SnGe (space group P-6m2); LDA; density of states within about 0.2 eV of the Fermi energy 0.031 states/eV per atom